We ran vdW-DF on the (1 0 0) face of ScMnPt₂ (space group I4/mmm) (t_film = 8.2 Å) (remark: doubtful: it includes the strain energy of another functional's geometry) and found that its surface energy is 1.53 J/m^2. We ran HSE12+SOC on the (1 0 0) face of ScZr₂In₃ (space group Cmmm) (t_film = 4.4 Å) (remark: doubtful: it includes the strain energy of another functional's geometry) and found that its surface energy is 1.29 J/m^2.